Ru(0001) (clean surface), N atom (bonded to 2 C and Hf) of intact adsorbed Hf(NMe2)4, coverage = 0.99/nm2 by PBEsol ΔSCF on r²SCAN+rVV10 geometries (remark: not checked against measurements; the hole is probably overscreened in this small cell; a charge-transfer final state, so the main line may lie higher) => N 1s core-level shift relative to N bonded to 2 C and Hf in gas-phase Hf(NMe2)4 (adsorbate-free surface's work function added) 0.17 eV
α-cristobalite SiO₂(101) surface with 4.9 single silanol groups per nm², N atom (in C9H23HfN2O; bonded to 2 C and Hf; one of 2 alike) of the adsorbed product of the step O-Hf(NEtMe)3* + iPrOH → O-Hf(NEtMe)2(OiPr)* + HNEtMe (earlier: Hf(NEtMe)4 binds at O-H and loses NEtMe as HNEtMe), coverage = 0.61/nm2 by r²SCAN ΔSCF on r²SCAN+rVV10 geometries (remark: not checked against measurements; the product may have lower forms) => N 1s core-level shift relative to N bonded to 2 C and one Hf in gas-phase Hf(NEtMe)4 -0.12 eV, N 1s binding energy shift excluding final-state screening, with respect to N bonded to 2 C and Hf in gas-phase TEMAHf 0.34 eV, screening contribution to the N 1s binding energy shift with respect to N bound to 2 C and Hf in gaseous TEMAH -0.46 eV
bare m-HfO₂(1̄11) surface, N atom (in C3H8N; bonded to 2 C, and to Hf of the surface) of the adsorbed product of the step Hf(NEtMe)4 → Hf(NEtMe)3* + NEtMe*, coverage = 0.76/nm2 by PBEsol ΔSCF on r²SCAN+rVV10 geometries (remark: not checked against measurements; the product may have lower forms) => N 1s core-level shift relative to N bonded to 2 C and one Hf in gas-phase Hf(NEtMe)4 -0.77 eV
Si(100)-(2×1) with one OH and one H coadsorbed on each dimer in a non-alternating arrangement along the row, N atom (in C11H24N3Zr; bonded to 2 C and Zr; accepting an H bond from O; one of 2 alike) of reacted ZrCp(NMe2)3 (turned into C11H24N3Zr (with H from the slab, on O)), coverage = 0.85/nm2 by HSE06 ΔSCF on r²SCAN+rVV10 geometries (remark: not checked against measurements; other products may be lower) => XPS chemical shift of N 1s relative to nitrogen bonded to 2 C and Zr in gaseous cyclopentadienyl tris(dimethylamino)zirconium -0.75 eV
a-InGaZnO₄ (6.9 OH/nm²), N atom (in C10H31N5Ta; bonded to 2 C and Ta; one of 3 alike) of reacted Ta(NMe2)5 (turned into C10H31N5Ta (with H from the slab, on Ga and O)), coverage = 0.86/nm2 by PBEsol ΔSCF on r²SCAN+rVV10 geometries (remark: not checked against measurements; one small patch, and a learned potential made the glass; the surface is metastable, as it has a lower form; other products may be lower) => core-level N 1s binding-energy shift (relative to N bonded to 2 C and Ta in gaseous Ta(NMe2)5, the mean over its unlike such atoms) 0.04 eV
beta-Si₃N₄, defect pair of a Si antisite on the N site and interstitial O (Si_{N}–Oᵢ), charge -3, on the N site with 3 Si at 1.73 to 1.74 Å, atom: N with 3 Si at 1.67 to 1.88 Å, 2.8 Å from the defect by HSE06 ΔSCF on r²SCAN geometries (remark: such values missed their lab check) => ΔEB(N 1s) relative to the same site in the perfect lattice -2.63 eV, N 1s core-level shift with respect to the site-averaged pristine bulk value -2.53 eV
BN [No. 216], B antisite on the N site (B_{N}), charge +2, atom: N with 4 B at 1.49 to 1.64 Å, 2.5 Å from the defect by HSE06 ΔSCF on r²SCAN geometries (remark: such values missed their lab check) => change in nitrogen 1s binding energy from its perfect-crystal value 1.60 eV
SiO₂-on-Si₃N₄ structure, N atom (bonded to 3 Si at 1.73 to 1.79 Å; 4.9 Å from the defect's centre; 3.1 Å into the amorphous Si3N4 from the interface) at an O vacancy (charge 0; 0.4 Å into the amorphous Si3N4 from the interface) in a stack by HSE06 ΔSCF (remark: atoms' shifts narrowly missed their lab check; one small model of the interface) => N 1s XPS peak shift toward higher binding energy from the average position inside the amorphous Si₃N₄ before the defect is introduced 0.25 eV
bare Ir(111), N atom (in C4H10NSi; bonded to 2 C and Si) of reacted SiH3(NEt2) (split into C4H10NSi (on Ir) and 3 × H (on Ir)), coverage 0.98 per nm² by r²SCAN ΔSCF on r²SCAN+rVV10 geometries (remark: not checked against measurements; other products may be lower) => core-level N 1s binding-energy shift (relative to N bonded to 2 C and Si in gaseous SiH3(NEt2), after adding the adsorbate-free surface's work function) -0.24 eV, initial-state part of the N 1s shift (relative to N bonded to 2 C and Si in gaseous SiH3(NEt2), after adding the adsorbate-free surface's work function) 1.89 eV, final-state (screening) part of the N 1s shift (relative to N bonded to 2 C and Si in gaseous SiH3(NEt2), after adding the adsorbate-free surface's work function) -2.13 eV
wurtzite AlN [No. 186], Si replacing Al (Si_{Al}), charge -1, atom: N with 1 Si at 1.80 Å and 3 Al at 1.86 to 1.98 Å, 1.8 Å from the defect by PBEsol ΔSCF on r²SCAN geometries (remark: such values missed their lab check) => change in nitrogen 1s binding energy from its perfect-crystal value -0.57 eV